Simulation summary

compound  system  theory  remark  log10 k∞ at 100 °C (upper limit, k∞ in cm³ molecule⁻¹ s⁻¹)  log10 k∞ at 200 °C (upper limit, k∞ in cm³ molecule⁻¹ s⁻¹)  log10 k∞ at 300 °C (upper limit, k∞ in cm³ molecule⁻¹ s⁻¹)  log10 k∞ at 400 °C (upper limit, k∞ in cm³ molecule⁻¹ s⁻¹)
metathesis reaction Mo(CH₂CHCH₂)₄ + AlCl₃ → Mo(CH₂CHCH₂)₃Cl + Al(CH₂CHCH₂)Cl₂ in the gas phase  -  collision-limit rate theory on r²SCAN-D4//ωB97X-D3(BJ)  not checked against measurements; no saddle was found, and the real rate may be far lower; one step's saddle wasn't found in DFT  -15.1  -13.2  -12.0  -11.1
the gas-phase protolysis Rh(hfac)(CO)2 + CH3OH → Rh(CH3O)(CO)2 + Hhfac  Hhfac: hexafluoroacetylacetone (enol), hfac: hexafluoroacetylacetonate  collision-limit rate theory on PW6B95-D3(BJ)//ωB97X-D3(BJ)  the same calculation in ωB97M-V missed its lab check on rates; no saddle was found, and the real rate may be far lower  -29.9  -25.1  -21.9  -19.7